DFT results

Task: estimate the r²SCAN with half a core hole result for an O atom (neighbours Ga at 1.95 Å (which has 5 O), In at 2.08 Å (5 O), In at 2.27 Å (6 O), In at 2.39 Å (6 O)) in amorphous In-Ga oxide (In:Ga = 1:1) (defect-free, quenched sample 2, 1 eV broadening, energy scale calibrated to ZnO's measured peak) (remark: such values missed their lab check; a learned potential made the glass).
Answer: O K-edge onset energy (σ = 0.25 Mb) 531.84 eV, center of mass of the O K-edge XAS spectrum between 528 and 548 eV 538.39 eV, O K-edge NEXAFS peak position (1st of 3) 533.8 eV, energy of the 2nd of 3 peaks in the O K-edge XANES 538.1 eV and energy of the 3rd of 3 peaks in the O K-edge XAS spectrum 540.3 eV

Task: estimate the r²SCAN with a full core hole result for an O atom (of a hydroxyl; neighbours Zn at 1.97 Å (which has 4 O), Zn at 2.06 Å (4 O), Zn at 2.46 Å (5 O); H at 1.024 Å; 1.02 Å from the defect) at interstitial H (charge +1; as a hydroxyl; nearest metals Zn at 2.2 Å, Zn at 2.3 Å, In at 2.4 Å, Zn at 2.8 Å and In at 2.9 Å) in amorphous InZnO_x (In/Zn = 1/1) (1 eV broadening, energy scale calibrated to ZnO's measured peak) (remark: such values missed their lab check; a learned potential made the glass).
Answer: O K-edge onset energy (σ = 0.25 Mb) 533.05 eV, center of mass of the O K-edge XAS spectrum between 528 and 548 eV 539.42 eV, O K-edge NEXAFS peak position (1st of 4) 535.1 eV, energy of the 2nd of 4 peaks in the O K-edge XANES 536.9 eV, energy of the 3rd of 4 peaks in the O K-edge XAS spectrum 540.1 eV and X-ray absorption peak energy E_p (O K edge, 4th of 4 peaks) 545.4 eV

Q: What does r²SCAN with a full core hole give for an O atom (neighbours Ga at 1.87 Å (which has 4 O), Zn at 1.94 Å (4 O), In at 2.12 Å (5 O)) in amorphous In-Ga-Zn oxide (In:Ga:Zn = 1:3:6) (defect-free, quenched sample 1, 1 eV broadening, energy scale calibrated to ZnO's measured peak) (remark: such values missed their lab check; a learned potential made the glass)?
A: The O K-edge onset energy (σ = 0.25 Mb) is 531.52 eV, the center of mass of the O K-edge XAS spectrum between 528 and 548 eV is 538.75 eV, the O K-edge NEXAFS peak position (1st of 4) is 533.7 eV, the energy of the 2nd of 4 peaks in the O K-edge XANES is 538.9 eV, the energy of the 3rd of 4 peaks in the O K-edge XAS spectrum is 542.1 eV and the X-ray absorption peak energy E_p (O K edge, 4th of 4 peaks) is 544.1 eV.

Q: What does LAK with a full core hole on r²SCAN geometries give for an O atom (neighbours Ga at 1.85 Å (which has 4 O), Ga at 1.93 Å (5 O), In at 2.09 Å (4 O)) in amorphous InGaZnO4 (defect-free, quenched sample 7, 1 eV broadening, energy scale calibrated to ZnO's measured peak) (remark: such values missed their lab check; a learned potential made the glass)?
A: The O K-edge onset energy (σ = 0.25 Mb) is 532.05 eV, the center of mass of the O K-edge XAS spectrum between 528 and 548 eV is 538.56 eV, the O K-edge NEXAFS peak position (1st of 2) is 534.7 eV and the energy of the 2nd of 2 peaks in the O K-edge XANES is 546.8 eV.

Q: What does r²SCAN with a full core hole give for an O atom (neighbours Ga at 1.81 Å (which has 5 O), Ga at 1.90 Å (6 O), Ga at 2.23 Å (5 O)) in amorphous Ga2O3 (defect-free, quenched sample 3, 1 eV broadening, energy scale calibrated to ZnO's measured peak) (remark: such values missed their lab check; a learned potential made the glass)?
A: The O K-edge onset energy (σ = 0.25 Mb) is 532.25 eV, the center of mass of the O K-edge XAS spectrum between 528 and 548 eV is 538.83 eV, the O K-edge NEXAFS peak position (1st of 3) is 533.9 eV, the energy of the 2nd of 3 peaks in the O K-edge XANES is 537.4 eV and the energy of the 3rd of 3 peaks in the O K-edge XAS spectrum is 539.7 eV.

Q: What does LAK with a full core hole on r²SCAN geometries give for an O atom (of a hydroxyl; neighbours Ga at 2.05 Å (which has 5 O), Zn at 2.12 Å (5 O), In at 2.22 Å (5 O); H at 0.984 Å; 0.98 Å from the defect) at interstitial H (charge +1; as a hydroxyl; nearest metals Zn at 2.6 Å, Ga at 2.7 Å, Zn at 2.8 Å, Zn at 2.8 Å and In at 2.9 Å) in amorphous multicomponent oxide with In, Ga and Zn cations in a mole ratio of 5:1:6 (1 eV broadening, energy scale calibrated to ZnO's measured peak) (remark: such values missed their lab check; a learned potential made the glass)?
A: The O K-edge onset energy (σ = 0.25 Mb) is 533.66 eV, the center of mass of the O K-edge XAS spectrum between 528 and 548 eV is 539.43 eV, the O K-edge NEXAFS peak position (1st of 3) is 536.5 eV, the energy of the 2nd of 3 peaks in the O K-edge XANES is 538.3 eV and the energy of the 3rd of 3 peaks in the O K-edge XAS spectrum is 544.3 eV.

Q: What does r²SCAN with half a core hole give for an O atom (neighbours Zn at 1.93 Å (which has 4 O), In at 2.04 Å (5 O), In at 2.20 Å (6 O)) in amorphous multicomponent oxide with In, Ga and Zn cations in a mole ratio of 1:2:1 (defect-free, quenched sample 1, 1 eV broadening, energy scale calibrated to ZnO's measured peak) (remark: such values missed their lab check; a learned potential made the glass)?
A: The O K-edge onset energy (σ = 0.25 Mb) is 530.91 eV, the center of mass of the O K-edge XAS spectrum between 528 and 548 eV is 538.33 eV, the O K-edge NEXAFS peak position (1st of 3) is 533.9 eV, the energy of the 2nd of 3 peaks in the O K-edge XANES is 538.3 eV and the energy of the 3rd of 3 peaks in the O K-edge XAS spectrum is 541.2 eV.

Task: estimate the r²SCAN with a full core hole result for an O atom (of a hydroxyl; neighbours In at 2.13 Å (which has 5 O), In at 2.25 Å (6 O), In at 2.53 Å (6 O); H at 0.978 Å; 0.98 Å from the defect) at interstitial H (charge +1; as a hydroxyl; nearest metals In at 2.4 Å, In at 2.6 Å, In at 2.7 Å, Zn at 2.7 Å and In at 3.1 Å) in amorphous In-Ga-Zn oxide (In:Ga:Zn = 4:1:1) (1 eV broadening, energy scale calibrated to ZnO's measured peak) (remark: such values missed their lab check; a learned potential made the glass).
Answer: O K-edge onset energy (σ = 0.25 Mb) 533.10 eV, center of mass of the O K-edge XAS spectrum between 528 and 548 eV 539.20 eV, O K-edge NEXAFS peak position (1st of 4) 535.0 eV, energy of the 2nd of 4 peaks in the O K-edge XANES 538.4 eV, energy of the 3rd of 4 peaks in the O K-edge XAS spectrum 541.7 eV and X-ray absorption peak energy E_p (O K edge, 4th of 4 peaks) 545.8 eV

Task: estimate the r²SCAN with half a core hole result for an O atom (of a hydroxyl; neighbours Zn at 1.93 Å (which has 4 O), Zn at 2.05 Å (5 O), Zn at 2.06 Å (4 O); H at 0.984 Å; 0.98 Å from the defect) at interstitial H (charge +1; as a hydroxyl; nearest metals Zn at 2.3 Å, Zn at 2.6 Å, Zn at 2.6 Å, In at 2.7 Å and In at 2.8 Å) in amorphous multicomponent oxide with In, Ga and Zn cations in a mole ratio of 1:1:2 (1 eV broadening, energy scale calibrated to ZnO's measured peak) (remark: such values missed their lab check; a learned potential made the glass).
Answer: O K-edge onset energy (σ = 0.25 Mb) 533.91 eV, center of mass of the O K-edge XAS spectrum between 528 and 548 eV 540.52 eV, O K-edge NEXAFS peak position (1st of 2) 536.9 eV and energy of the 2nd of 2 peaks in the O K-edge XANES 540.6 eV

Task: estimate the LAK with a full core hole on r²SCAN geometries result for an O atom (neighbours In at 2.06 Å (which has 5 O), In at 2.16 Å (6 O), In at 2.19 Å (6 O), In at 2.32 Å (6 O)) in amorphous InGaO_x (In/Ga = 3/1) (defect-free, quenched sample 2, 1 eV broadening, energy scale calibrated to ZnO's measured peak) (remark: such values missed their lab check; a learned potential made the glass).
Answer: O K-edge onset energy (σ = 0.25 Mb) 531.52 eV, center of mass of the O K-edge XAS spectrum between 528 and 548 eV 538.60 eV, O K-edge NEXAFS peak position (1st of 3) 533.4 eV, energy of the 2nd of 3 peaks in the O K-edge XANES 538.0 eV and energy of the 3rd of 3 peaks in the O K-edge XAS spectrum 540.3 eV

Q: What does LAK with a full core hole on r²SCAN geometries give for an O atom (neighbours Ga at 1.94 Å (which has 5 O), Zn at 2.00 Å (5 O), In at 2.10 Å (5 O)) in amorphous In-Ga-Zn oxide (In:Ga:Zn = 2:1:1) (defect-free, quenched sample 1, 1 eV broadening, energy scale calibrated to ZnO's measured peak) (remark: such values missed their lab check; a learned potential made the glass)?
A: The O K-edge onset energy (σ = 0.25 Mb) is 531.85 eV, the center of mass of the O K-edge XAS spectrum between 528 and 548 eV is 538.29 eV, the O K-edge NEXAFS peak position (1st of 3) is 534.2 eV, the energy of the 2nd of 3 peaks in the O K-edge XANES is 538.1 eV and the energy of the 3rd of 3 peaks in the O K-edge XAS spectrum is 543.3 eV.

Task: estimate the r²SCAN with a full core hole result for an O atom (neighbours Zn at 1.91 Å (which has 4 O), Zn at 2.05 Å (5 O), In at 2.13 Å (6 O)) in amorphous multicomponent oxide with In, Ga and Zn cations in a mole ratio of 4:2:3 (defect-free, quenched sample 4, 1 eV broadening, energy scale calibrated to ZnO's measured peak) (remark: such values missed their lab check; a learned potential made the glass).
Answer: O K-edge onset energy (σ = 0.25 Mb) 531.21 eV, center of mass of the O K-edge XAS spectrum between 528 and 548 eV 538.48 eV and O K-edge absorption peak energy (single peak) 533.7 eV